First-principles data

Formula & Space group & System & Theory & Remark & Result \\
\hline
CaAl$_2$S$_4$ & Fddd, no. 70 & at 600 K & r²SCAN & - & lattice thermal conductivity (a) 2.0 W/(m K); lattice thermal conductivity (b) 1.4 W/(m K); lattice thermal conductivity (c) 0.89 W/(m K) \\
Ag$_2$SiTe$_3$ & Cmc2$_1$, no. 36 & - & HSE06+SOC & - & undoped carriers of each sign (600 K) 7.4e+14 per cm³; undoped carriers of each sign (900 K) 8.8e+16 per cm³ \\
melilite-type Sm$_2$Be$_2$GeO$_7$ & - & - & r²SCAN & - & rms displacement at 298 K (Sm, c) 0.066 Å; rms displacement at 298 K (Sm, perpendicular to c) 0.061 Å; rms displacement at 298 K (Be, c) 0.068 Å; rms displacement at 298 K (Be, perpendicular to c) 0.073 Å; rms displacement at 298 K (Ge, c) 0.058 Å; rms displacement at 298 K (Ge, perpendicular to c) 0.055 Å \\
ZrSnTe$_4$ & Cmc2$_1$, no. 36 & negative charge carriers (e⁻) & HSE06+SOC & - & Seebeck coefficient at 300 K (doping 1e+18 per cm³) -465 μV/K; Seebeck coefficient at 300 K (doping 1e+19 per cm³) -273 μV/K; Seebeck coefficient at 300 K (doping 1e+20 per cm³) -120 μV/K; Seebeck coefficient at 300 K (doping 1e+21 per cm³) -26 μV/K \\
Sc3Zr5N8 & R-3m & - & r²SCAN & - & highest phonon energy 69 meV \\
Cu$_2$Cr$_3$TiS$_8$ & R$\bar{3}$m, no. 166 & at 300 K & r²SCAN & - & cubic forces at classical thermal displacements percent of harmonic 19; four phonon percent of heat carrying phonons scattering 10; tunnelling percent of conductivity 3 \\
Cs$_4$Co$_3$F$_{10}$ & P$\bar{1}$, no. 2 & at 300 K & r²SCAN+U & - & lattice thermal conductivity (a) 0.86 W/(m K); lattice thermal conductivity (b) 0.62 W/(m K); lattice thermal conductivity (c) 0.81 W/(m K) \\
maricite NaNiPO$_4$ & Pnma, no. 62 & - & r²SCAN+U & - & formation energy -2.20 eV per atom \\
Ca$_4$MgAl$_2$Si$_3$O$_{14}$ & P1, no. 1 & - & r²SCAN & signs depend on the cell's orientation & Pockels coefficient (r62) -0.33 pm/V; Pockels coefficient (r42) -0.31 pm/V; Pockels coefficient (r11) -0.29 pm/V; Pockels coefficient (r21) -0.28 pm/V; Pockels coefficient (r41) -0.21 pm/V; Pockels coefficient (r63) -0.18 pm/V \\
Mg$_6$GeO$_8$ & Fm$\bar{3}$m, no. 225 & - & r²SCAN & - & band edge's slope at 300 K (conduction edge at a fixed lattice) -0.28 meV/K; band edge's zero point shift (conduction edge at a fixed lattice) -223 meV; band edge's shift at 300 K (conduction edge at a fixed lattice) -257 meV \\
BaGeO3 & P212121 & - & r²SCAN & signs depend on the cell's orientation & piezoelectric strain coefficient (d14) -1.3 pC/N; piezoelectric strain coefficient (d25) -0.2 pC/N; piezoelectric strain coefficient (d36) -4.1 pC/N \\
YAuSn & P6$_3$mc, no. 186 & - & r²SCAN & - & superconducting temperature at other mu star (0.10) 0.00 K; superconducting temperature at other mu star (0.16) 0.00 K \\
HfV2O6 & C2/m & - & r²SCAN+U & - & mean on site force constant (Hf) 276 N/m; mean on site force constant (V) 568 N/m; mean on site force constant (O) 236 N/m \\
Y$_2$IrO$_6$ & P2$_1$/c, no. 14 & at 600 K & r²SCAN & - & lattice thermal conductivity 2.0 W/(m K); isotopically pure lattice thermal conductivity 2.0 W/(m K); lattice thermal conductivity in 100 nm grains 1.7 W/(m K); lattice thermal diffusivity 0.69 mm²/s; isochoric heat capacity 2.96 MJ/(m³ K); heat capacity weighted anharmonic linewidth percent of frequency 5.8 \\
AgCuHgSnS$_4$ & I$\bar{4}$, no. 82 & holes in the valence band & r²SCAN+SOC & The undoped crystal's own electrons and holes change the coefficient by 10 μV/K or more up to 10¹⁹ per cm³ at 300 K, up to 10²⁰ at 600 K and up to 10²⁰ at 900 K, and the second set's often at heavier doping and lower temperature too. Those values, of which some even have their sign reversed, hang on the gap, and on giving electrons and holes the same relaxation time. r2SCAN usually makes a gap too narrow. HSE06 gives these bands a gap of 0.72 eV & Seebeck coefficient at 900 K (doping 1e+18 per cm³) -51 μV/K; Seebeck coefficient at 900 K (doping 1e+19 per cm³) -25 μV/K; Seebeck coefficient at 900 K (doping 1e+20 per cm³) 190 μV/K; Seebeck coefficient at 900 K (doping 1e+21 per cm³) 166 μV/K \\
BiGaO$_2$S & P4mm, no. 99 & holes in the valence band & HSE06+SOC & - & highest power factor over relaxation time (300 K) 39 ×10¹⁰ W/(m K² s); highest power factor over relaxation time (600 K) 93 ×10¹⁰ W/(m K² s); highest power factor over relaxation time (900 K) 130 ×10¹⁰ W/(m K² s) \\
Li$_2$ZnGeO$_4$ & Pmn2$_1$, no. 31 & - & r²SCAN & - & rms displacement at 298 K (Ge, a) 0.066 Å; rms displacement at 298 K (Ge, b) 0.070 Å; rms displacement at 298 K (Ge, c) 0.072 Å; rms displacement at 298 K (O, a) 0.081 Å; rms displacement at 298 K (O, b) 0.083 Å; rms displacement at 298 K (O, c) 0.085 Å \\
ZnGeAsP & Cc, no. 9 & - & r²SCAN & - & hole Frohlich coupling 0.101; hole polaron binding 3.9 meV; mean longitudinal polar phonon 39 meV \\
Nd$_2$Pt$_2$O$_7$ & Fd$\bar{3}$m, no. 227 & - & r²SCAN & - & electronic permittivity 6.77; ionic permittivity 8.65; refractive index 2.60; birefringence 0.000; reflectance below the gap 0.198; electronic polarisability 22.3 Å³ per formula unit \\
BaSrBiSbO$_6$ & R3, no. 146 & - & r²SCAN & - & powder d 2.24 pm/V; largest d with pump and harmonic polarised alike 2.98 pm/V; Miller ratio 0.042 pm/V \\
InRuO$_4$ & P2$_1$/c, no. 14 & - & r²SCAN & - & mean phonon frequency (In) 166 cm-1; mean phonon frequency (Ru) 254 cm-1; mean phonon frequency (O) 442 cm-1 \\
CaGe(PO$_4$)$_2$ & C2/c, no. 15 & - & r²SCAN & - & rms displacement along one axis at 0 K (Ca) 0.051 Å; rms displacement along one axis at 0 K (Ge) 0.034 Å; rms displacement along one axis at 0 K (P) 0.038 Å; rms displacement along one axis at 0 K (O) 0.055 Å \\
Ba$_2$Bi$_2$Si$_4$O$_{13}$ & C2/c, no. 15 & - & r²SCAN & - & highest phonon frequency 1094 cm-1; highest longitudinal phonon frequency at gamma 1094 cm-1; mean phonon frequency 418 cm-1; Debye temperature of the mean phonon frequency 803 K; widest phonon gap 105 cm-1; zero point energy 77.8 meV/atom \\
SrCu2F8 & I-4 & - & r²SCAN & - & isochoric specific heat at 298 K 0.614 J/(g K) \\